r²SCAN+rVV10 run on NaSr2InAs2Te (C2/m) finished: density ρ = 4.74 g/cm^3, energy relative to competing phases = 14 meV per atom, cohesive energy = 3.52 eV/atom
r2SCAN meta-GGA run on Rb2UO4 (I4/mmm) finished: density ρ = 5.92 g/cm^3, energy relative to competing phases = -90 meV per atom, cohesive energy = 5.46 eV/atom
r²SCAN+rVV10 run on InVO2F4 (P-1, No. 2) finished: density ρ = 4.52 g/cm^3, energy relative to competing phases = 19 meV per atom, cohesive energy = 4.84 eV/atom
r2SCAN meta-GGA run on Sr2Si5N8 (Cc) finished: density ρ = 3.80 g/cm^3, energy relative to competing phases = 10 meV per atom, cohesive energy = 5.73 eV/atom
r2SCAN meta-GGA run on Li-Mg-Ir compound Li3Mg2Ir (R-3m, No. 166) finished: density ρ = 4.59 g/cm^3, energy relative to competing phases = 86 meV per atom, cohesive energy = 2.70 eV/atom, N(E_F) = 0.41 per eV per atom
r²SCAN+U run on WTeO6 (P21/c) finished: density ρ = 6.98 g/cm^3, energy relative to competing phases = 10 meV per atom
r2SCAN meta-GGA run on cesium titanium oxide (Cs2Ti3O6) (P-1, No. 2) finished: density ρ = 3.49 g/cm^3, energy relative to competing phases = 42 meV per atom, cohesive energy = 5.79 eV/atom, N(E_F) = 0.14 per eV per atom
r2SCAN meta-GGA run on yttrium hafnium nitride (Y3Hf2N5) (C2/m, No. 12) finished: density ρ = 8.73 g/cm^3, energy relative to competing phases = 4 meV per atom, cohesive energy = 6.88 eV/atom, N(E_F) = 0.19 per eV per atom
r2SCAN meta-GGA run on Sc-Ni-Al compound ScNiAl (Pnma, No. 62) finished: density ρ = 4.59 g/cm^3, energy relative to competing phases = -15 meV per atom, cohesive energy = 4.74 eV/atom, N(E_F) = 0.45 per eV per atom
r2SCAN meta-GGA run on bismuth magnesium oxide (Bi2MgO6) (P-31m, No. 162) finished: density ρ = 7.73 g/cm^3, energy relative to competing phases = 123 meV per atom, cohesive energy = 3.84 eV/atom
r²SCAN+D4 run on Ge3AsTe4 (R-3m) finished: density ρ = 5.89 g/cm^3, energy relative to competing phases = 84 meV per atom, N(E_F) = 0.32 per eV per atom
r2SCAN meta-GGA run on Th2SnO5 (P21/m) finished: density ρ = 8.49 g/cm^3, cohesive energy = 7.13 eV/atom
r2SCAN meta-GGA run on manganese platinum boride (Mn4PtB4) (Immm, No. 71) finished: density ρ = 8.90 g/cm^3, energy relative to competing phases = 33 meV per atom, cohesive energy = 5.28 eV/atom, N(E_F) = 0.32 per eV per atom
r2SCAN meta-GGA run on Lu5MgAl5SiO18 (Cm, No. 8) finished: density ρ = 6.85 g/cm^3, energy relative to competing phases = 125 meV per atom, cohesive energy = 6.65 eV/atom
r²SCAN+rVV10 run on Na2Li2Ru7Ga2Al6 (P4/nmm, No. 129), treated as non-magnetic finished: density ρ = 5.61 g/cm^3, cohesive energy = 4.75 eV/atom, N(E_F) = 0.644 per eV per atom
r²SCAN+rVV10 run on ScZrCoNi2ZnSb3 (P3m1, No. 156) finished: density ρ = 7.59 g/cm^3, energy relative to competing phases = 48 meV per atom, cohesive energy = 4.52 eV/atom, N(E_F) = 0.26 per eV per atom
DFT (PBEsol) run on LaNiGa (Pnma) finished: density ρ = 7.85 g/cm^3, N(E_F) = 0.63 per eV per atom
r²SCAN+rVV10 run on CsTcO2F4 (Cm, No. 8) finished: density ρ = 4.06 g/cm^3, cohesive energy = 4.37 eV/atom
r2SCAN meta-GGA run on titanium molybdenum nitride (Ti6Mo2N9) (Immm, No. 71) finished: density ρ = 5.93 g/cm^3, cohesive energy = 6.33 eV/atom, N(E_F) = 0.33 per eV per atom
r²SCAN+rVV10 run on BaSc2Se4 (Pnma) finished: density ρ = 5.03 g/cm^3, energy relative to competing phases = -48 meV per atom, cohesive energy = 5.21 eV/atom
r2SCAN meta-GGA run on lithium hafnium nitride (Li2Hf3N4) (P63mc, No. 186) finished: density ρ = 10.40 g/cm^3, energy relative to competing phases = 112 meV per atom, cohesive energy = 6.11 eV/atom, N(E_F) = 0.15 per eV per atom
r2SCAN meta-GGA run on magnesium indium technetium oxide (MgIn14TcO24) (P1, No. 1) finished: density ρ = 6.82 g/cm^3, energy relative to competing phases = 14 meV per atom, cohesive energy = 4.62 eV/atom
r²SCAN+rVV10 run on copper cadmium zinc telluride (CuCdZnTe3) (P-3m1, No. 164) finished: density ρ = 6.12 g/cm^3, energy relative to competing phases = 104 meV per atom, cohesive energy = 2.71 eV/atom, N(E_F) = 0.43 per eV per atom
r²SCAN+rVV10 run on HfVTe4 (P2/m) finished: density ρ = 7.27 g/cm^3, energy relative to competing phases = 66 meV per atom, cohesive energy = 4.30 eV/atom, N(E_F) = 0.34 per eV per atom
r²SCAN+rVV10 run on 2H-NbSe2, treated as non-magnetic finished: density ρ = 6.33 g/cm^3, cohesive energy = 5.05 eV/atom, N(E_F) = 0.924 per eV per atom [measured: NbSe2 (2H, P63/mmc): density 6.3 g/cm³]
r²SCAN+rVV10 run on Cu-Bi compound CuBi (Pmma, No. 51) finished: density ρ = 10.43 g/cm^3, energy relative to competing phases = 80 meV per atom, cohesive energy = 3.24 eV/atom, N(E_F) = 0.29 per eV per atom
r2SCAN meta-GGA run on Ti-Ta-Ni compound TiTaNi6 (I4/mmm, No. 139), treated as non-magnetic finished: density ρ = 10.29 g/cm^3, cohesive energy = 5.46 eV/atom, N(E_F) = 0.353 per eV per atom
r2SCAN meta-GGA run on calcite-type GaBO3 finished: density ρ = 4.98 g/cm^3, energy relative to competing phases = -28 meV per atom, cohesive energy = 5.85 eV/atom
r2SCAN meta-GGA run on Nb-W-Re compound NbWRe2 (Fm-3m, No. 225) finished: density ρ = 17.11 g/cm^3, cohesive energy = 7.53 eV/atom, N(E_F) = 0.608 per eV per atom
r2SCAN meta-GGA run on erbium cobalt silicide (ErCo3Si2) (C2/m, No. 12) finished: density ρ = 8.13 g/cm^3, energy relative to competing phases = 75 meV per atom, N(E_F) = 0.41 per eV per atom
r2SCAN meta-GGA run on magnesium cadmium zinc sulfide (Mg2CdZn2S5) (I-4m2, No. 119) finished: density ρ = 3.44 g/cm^3, energy relative to competing phases = 25 meV per atom, cohesive energy = 3.41 eV/atom
r2SCAN meta-GGA run on scandium beryllium silicide (Sc2Be15Si2) (R-3m, No. 166) finished: density ρ = 2.49 g/cm^3, energy relative to competing phases = 83 meV per atom, cohesive energy = 4.06 eV/atom, N(E_F) = 0.19 per eV per atom